Calculated properties

rock-salt InN in Fm-3m, no. 225 | r²SCAN | magnetization M: 0.00 μB/atom
Hf3Pt2CuInSn2 in Imm2, no. 44 | HSE06 | computed minimum vertical gap between the valence and conduction bands: 0.93 eV | computed band-gap energy (incl. SOC): 0.53 eV
LiTa5O13 in Pc, no. 7 | r²SCAN | bulk elastic modulus: 220 GPa
Rb2Sc2Te3S in R3m, no. 160 | DD-r²SCANH with spin-orbit coupling | difference between the lowest direct and fundamental band gaps (E_dir − Eg) in DD-r2SCANH: 0.54 eV